DFT results

| Compound | Case | Method | Remark | Core-level Co 2p3/2 binding-energy shift (relative to Co bonded to 5 C and Co in gaseous CCTBA, after adding the adsorbate-free surface's work function) [eV] |
|---|---|---|---|---|
| clean Co(0001) | Co atom (in C11H10Co2O5; bonded to 5 C, and to 2 Co of the surface) of the adsorbed product of the step CCTBA → CO* + C11H10Co2O5* (CCTBA dissociates at its Co-C bond), θ = 1.19 nm⁻² | RPBE ΔSCF on r²SCAN+rVV10 geometries | not checked against measurements; the product may have lower forms; less sure for a transition metal in a compound | -2.84 |